First-principles data

the study of adsorption in HSE06 (starting from r2SCAN's structures) gives the CaCu₆Ge₂(100) surface (P4/mmm) an energy of adsorption of COOH from the Heyd–Scuseria–Ernzerhof (HSE06) functional of -1.89 eV, an energy of adsorption of HCOO from the Heyd–Scuseria–Ernzerhof (HSE06) functional of -3.07 eV and a HSE06 adsorption energy difference (COOH minus HCOO) of 1.179 eV. the study of adsorption in HSE06 (starting from r2SCAN's structures) predicts that the LaZn₁₁(210) surface (I4₁/amd) has an energy of adsorption of COOH from the Heyd–Scuseria–Ernzerhof (HSE06) functional of -1.36 eV, a HSE06 adsorption energy difference (COOH minus HCOO) of 1.070 eV and an energy of adsorption of HCOO from the Heyd–Scuseria–Ernzerhof (HSE06) functional of -2.43 eV. the study of adsorption in HSE06 (starting from r2SCAN's structures) predicts that the CaZnAl₃(112) surface (I4mm) has an energy of adsorption of COOH from the Heyd–Scuseria–Ernzerhof (HSE06) functional of -1.52 eV, a HSE06 adsorption energy difference (COOH minus HCOO) of 1.255 eV and an energy of adsorption of HCOO from the Heyd–Scuseria–Ernzerhof (HSE06) functional of -2.78 eV. the study of adsorption in HSE06 (starting from r2SCAN's structures) gives the AuZnAl(111) surface (F-43m) an energy of adsorption of COOH from the Heyd–Scuseria–Ernzerhof (HSE06) functional of -0.92 eV. the study of adsorption in HSE06 (starting from r2SCAN's structures) gives the (111) surface of ZrAuAl2 (P4/mmm) an energy of adsorption of COOH from the Heyd–Scuseria–Ernzerhof (HSE06) functional of -1.27 eV, a HSE06 adsorption energy difference (COOH minus HCOO) of 1.467 eV and an energy of adsorption of HCOO from the Heyd–Scuseria–Ernzerhof (HSE06) functional of -2.73 eV.